[r2SCAN on HSE06 geometries] AlN, Au substitutional on Al, charge -1, spin 1/2, about C3v symmetry, nucleus: N with 3 Al at 1.81 to 1.84 Å and 1 Au at 2.20 Å, 2.2 Å from the atom with the most spin, mean of 3 alike: ¹⁴N nuclear quadrupole coupling constant = 1.66 MHz, local spin population from Voronoi analysis = 0.063 electrons